Computed values

Within r2SCAN+rVV10 on r2SCAN geometries, the recoil ejection of Hf from the surface of a-HfO2 carrying 6.7 OH nm⁻², 3.3 nm⁻² of which were then replaced by Br (0 K, 1.19 nm² cell, Hf kicked outward along the normal, 5 Hf-O and 2 Hf-Br bonds to the surface, 3.55 Å below the topmost atom) (remark: not checked against measurements; a learned potential made the glass) is found to have an energy to remove a neutral Hf atom to infinity without relaxation of 23.93 eV.